DFT results

crystal, space group, system, functional, remark, surface energy σ [J m-2], experimental value
dhcp Al, P63/mmc, "(0001) surface, 16.5 Å film", PBEsol+D3(BJ), -, 1.4, Al (Fm-3m): mean surface energy 0.98 J/m²
AuCdSb, F-43m, "(1 1 0) surface, 11.8 Å thick film", DFT (LDA), -, 0.8, -
iron (Fe), Fm-3m, "(0 0 1) surface, 8.5 Å thick film", MACE-MPA-0 (machine-learned potential), -, 2.3, Fe (phase not stated): mean surface energy 2.1 J/m² (generally measured just below melting point)
WAs, P63mc, "(10-10) surface, 10.5 Å film", r²SCAN+rVV10, doubtful: it includes the strain energy of another functional's geometry, -0.3, -
ordered Sn0.5Si0.5O2, Cmmm, "(0 1 0) surface, 12.9 Å thick film", DFT (LDA), doubtful: it includes the strain energy of another functional's geometry, 1.5, -
B-tantalum pentoxide, -, "(0 0 1) surface, 8.0 Å thick film", SevenNet-l3i5 (machine-learned potential), -, 1.3, -
HfGa, P-6m2, "(11-20) surface, 6.2 Å film", PET-OMat-S (machine-learned potential), -, 1.2, -
ordered MnSi0.5Ge0.5, P21, "(1 0 0) surface, 9.1 Å thick film", DFT-PBEsol, -, 1.9, -
As2Cu2Sr, I4/mmm, "(1 0 1) surface, 7.7 Å thick film", DFT-PBEsol, -, 0.8, -
Fe2Ni, P-3m1, "(10-10) surface, 10.5 Å thick film", DFT-PBEsol, doubtful: it includes the strain energy of another functional's geometry, 2.5, -
Mg4ZnO5, C2/m, "(100) surface, 12.9 Å film", DFT-r2SCAN, -, 3.3, -
AlAsINa, Fmmm, "(1 1 0) surface, 14.7 Å thick film", PET-OMAD-S (machine-learned potential), -, 0.3, -
rutile TiO2, P42/mnm, "(100) surface, 4.6 Å film", DFT-PBEsol, -, 0.8, "TiO2 (rutile, P42/mnm): mean surface energy 2.2 J/m² (surface enthalpy)"
ClF3Sr2, R3m, "(11-20) surface, 6.3 Å thick film", DFT-PBE, -, 0.5, -
tin disulfide (SnS2), Fd-3m, "(0 0 1) surface, 10.6 Å thick film", PET-OMat-S+D3(BJ) (machine-learned potential), -, 0.5, -
CNNbTa, P3m1, "(11-20) surface, 4.5 Å thick film", DFT-r2SCAN, -, 3.0, -
indium bismuthide (InBi), P63/mmc, "(10-10) surface, 3.6 Å thick film", DFT (LDA), doubtful: it includes the strain energy of another functional's geometry, 0.4, -
tetragonal SiS2, I-42d, "(110) surface, 8.0 Å film", SevenNet-l3i5 (machine-learned potential), -, 0.5, -
zinc-blende gallium nitride, -, "(1 1 0) surface, 14.6 Å thick film", PET-OMat-S (machine-learned potential), -, 1.7, -
PdSn4, Ccce, "(0 0 1) surface, 6.4 Å thick film", vdW-DF-cx, doubtful: it includes the strain energy of another functional's geometry, 0.9, -
chalcopyrite copper indium diselenide, -, "(1 1 0) surface, 4.2 Å thick film", PBE+D4, doubtful: it includes the strain energy of another functional's geometry, 0.5, -
palladium (Pd), Fm-3m, "(1 1 1) surface, 17.9 Å thick film", DFT-PBE, -, 1.3, "Pd (fcc, Fm-3m): mean surface energy 2.1 J/m²"
Mo6W, C2/m, "(0 0 1) surface, 5.2 Å thick film", EAM (force field), -, 2.6, -
Ge2SeSnTe2, P3m1, "(11-20) surface, 6.3 Å thick film", DFT-PBE, -, 0.3, -
Cl2MgNa4Te2, I4/mmm, "(1 0 0) surface, 5.9 Å thick film", DFT (LDA), doubtful: it includes the strain energy of another functional's geometry, 0.2, -
γ-aluminum hydride, -, "(0 1 0) surface, 11.1 Å thick film", DFT (LDA), doubtful: it includes the strain energy of another functional's geometry, 0.6, -
ordered ZnSe0.5Te0.5, R3m, "(11-20) surface, 4.1 Å thick film", PET-OMat-S+D3(BJ) (machine-learned potential), -, 0.4, -
ordered Si1.5Sn0.5C, P3m1, "(11-20) surface, 5.3 Å thick film", DFT-r2SCAN, -, 0.9, -
CdMgTe3Zn, P3m1, "(11-20) surface, 4.5 Å thick film", DFT-PBE, -, 0.2, -
ZrHfO4, I-4m2, "(100) surface, 8.0 Å film", revPBE, doubtful: it includes the strain energy of another functional's geometry, 0.8, -
GeSe4Tl2Zn, I-42m, "(1 0 0) surface, 7.9 Å thick film", DFT-PBEsol, -, 0.2, -
ordered Mg0.8Zn0.2S, C2/m, "(1 0 0) surface, 10.6 Å thick film", PET-MAD-S 1.6 (machine-learned potential), -, 1.3, -